Q: What does PBEsol+DMFT give for Ta2VWN4 in P3m1, No. 156 (-3.6% biaxial strain in the (0001) plane)?
A: The highest long-lived on-site d-electron moment in the paramagnetic (PM) phase is 0.030 μ_B, the instantaneous d-shell moment (maximum over sites) is 1.673 μ_B and the QP mass enhancement is 1.044.

Q: What does PBEsol give for MoCo4Al5 in P4/mmm, No. 123?
A: The density of states N(E) averaged over approximately E_F ± 0.2 eV is 0.644 states/eV per atom, the isotropic shear modulus μ (Hill approximation) is 94.44 GPa, the modulus of elasticity (Hill average) is 243.4 GPa, the elastic stiffness constant C11 is 278.5 GPa, the elastic stiffness constant C12 is 153.8 GPa and the elastic stiffness constant C13 is 152.2 GPa.

Task: estimate the SevenNet-0 (machine-learned potential) result for Mg3P2 in C2/m (-1.6% biaxial strain in the (001) plane).
Answer: strain energy E_s 3.775 meV atom⁻¹ and mean in-plane stress (negative in compression) -1.906 GPa

Q: What does rVV10 give for C9H5N in P-1, No. 2 (at 0.5 GPa) (remark: doubtful: the cell isn't fully relaxed)?
A: The directionally averaged hole effective mass (harmonic mean) is 2.622 m0.

Q: What does optB88-vdW give for RuB in P-6m2 (-1.6% uniaxial strain along [11-20])?
A: The density of states N(E) averaged over approximately E_F ± 0.2 eV is 0.283 states/eV per atom, the Fermi-surface average of v_F is 6.498 10⁵ m/s, the strain energy E_s is 3.553 meV atom⁻¹ and the tension-positive uniaxial stress is -7.293 GPa.

Task: estimate the PET-MAD-S 1.6 (machine-learned potential) result for HfV2Ta6C6 in Immm, No. 71.
Answer: mean atomic volume 12.5 Å^3/atom

Task: estimate the HSE06 result for MgGaScSe2STe in P1, No. 1.
Answer: theoretical smallest direct gap 2.437 eV and directionally averaged hole effective mass (harmonic mean) 1.002 m0

Q: What does HSE06 give for Sr2RuCuZn6 in C2/m (+3% biaxial strain in the (001) plane)?
A: The theoretical VBM–CBM gap is 0.00 eV.

Task: estimate the r2SCAN result for ZnZr4In5 in P4/mmm, No. 123.
Answer: lattice constant a 3.242 angstrom, c-axis length 20.37 angstrom, density 7.791 g/cm3 and average nearest-neighbor distance ⟨d_NN⟩ 3.039 angstrom

Q: What does r2SCAN+rVV10 give for PtNi7 in P-6m2, No. 187?
A: The density of states N(E) averaged over approximately E_F ± 0.2 eV is 1.435 states/eV per atom, the degree of spin polarisation around E_F is -78.95 % and the max. atomic spin moment m_s is 0.823 μ_B.

Task: estimate the PET-OMat-S (machine-learned potential) result for Co6VSi4 in P-6m2, No. 187.
Answer: lowest ω_opt(Γ) (< 0 if imaginary) 84.61 cm-1

Q: What does PBEsol give for ScPd6Si2 in P-62m, No. 189?
A: The lowest ω_opt(Γ) (< 0 if imaginary) is 34.46 cm-1.

Task: estimate the r2SCAN result for Ga4In3P5As2 in R3m, No. 160.
Answer: theoretical smallest direct gap 0.590 eV

Task: estimate the LDA result for KNp2Te6 in Immm, No. 71 (remark: doubtful: the k-mesh, or the interpolation on it, may be too coarse).
Answer: magnetization M 0.68 Bohr magnetons per atom

Q: What does mBEEF give for ordered In0.375Ga0.625P0.875Sb0.125 in Pm, No. 6 (remark: doubtful: it includes the strain energy of another functional's geometry)?
A: The formation energy is -0.29 eV per atom.

Q: What does PBEsol give for SrMg6Al2 in P4/mmm, No. 123 (+1.5% biaxial strain in the (001) plane) (remark: doubtful)?
A: The density of states N(E) averaged over approximately E_F ± 0.2 eV is 0.390 states/eV per atom and the strain energy E_s is 1.915 meV atom⁻¹.

Task: estimate the HSE06 result for CoGe2 in C2/m, No. 12 (+2% biaxial strain in the (001) plane).
Answer: density of states N(E) averaged over approximately E_F ± 0.2 eV 0.365 states/eV per atom

Task: estimate the PET-OMAD-S (machine-learned potential) result for Rh2Pt5 in C2/m, No. 12 (-1% uniaxial strain along [100]).
Answer: mean atomic volume 14.5 Å^3/atom

Task: estimate the rVV10 result for C18H10S4 in P-1, No. 2 (at 2 GPa).
Answer: effective mass of electrons 0.94 m0

Q: What does PBEsol give for Ga2Al4P3As3 in Cm?
A: The directionally averaged hole effective mass (harmonic mean) is 0.233 m0.

Q: What does MACE-MPA-0 (machine-learned potential) give for MnRh2Al4 in P4/mmm, No. 123?
A: The mean atomic volume is 14.7 Å^3/atom.

Q: What does r2SCAN give for UAuAs2 in P4/nmm, No. 129?
A: The magnetization M is 0.59 Bohr magnetons per atom.

Q: What does r2SCAN give for Ag5Au3 in Amm2, No. 38?
A: The formation energy is -0.04 eV per atom.

Q: What does r2SCAN give for NpPd3 in Pm-3m?
A: The density of states N(E) averaged over approximately E_F ± 0.4 eV is 0.739 states/eV per atom and the max. atomic spin moment m_s is 3.216 μ_B.
Experimentally, it has an ordered moment of 2 μB (AuCu3 type, for Np, neutron diffraction or Mössbauer).

Task: estimate the MS0 result for NiCo4 in I4/mmm, No. 139 (on the lattice of NiCu4).
Answer: density of states N(E) averaged over approximately E_F ± 0.2 eV 0.740 states/eV per atom, degree of spin polarisation around E_F -57.01 % and max. atomic spin moment m_s 1.794 μ_B

Q: What does rev-vdW-DF2 give for ordered GeS0.5Se0.5 in Pmc2_1, No. 26?
A: The mean atomic volume is 22.2 Å^3/atom.

Q: What does LDA give for TiNiGe in P-6m2, No. 187 (on the lattice of TiIrGe)?
A: The density of states N(E) averaged over approximately E_F ± 0.2 eV is 0.732 states/eV per atom and the Fermi-surface average of v_F is 2.521 10⁵ m/s.

Task: estimate the r2SCAN result for Ti6ScInN2 in P4/mmm (remark: doubtful: the average over energy may be far from the value at the Fermi level itself, and can even change the other way).
Answer: density of states N(E) averaged over approximately E_F ± 0.2 eV 0.765 states/eV per atom

Task: estimate the r2SCAN+rVV10 result for TiBiO3 in R-3c, No. 167.
Answer: density of states N(E) averaged over approximately E_F ± 0.2 eV 0.392 states/eV per atom

Task: estimate the HSE06+D3(BJ) result for C4H5N2O3P in P21/c (at 2 GPa).
Answer: effective mass of electrons 2.08 m0

Task: estimate the HSE06 result for MgCdS2 in P4/mmm (at 12 GPa).
Answer: theoretical smallest direct gap 2.910 eV

Q: What does r2SCAN give for BaCu4Se3 in Cmcm, No. 63 (+3% biaxial strain in the (100) plane, other dimensions held)?
A: The mean in-plane stress (negative in compression) is 2.549 GPa.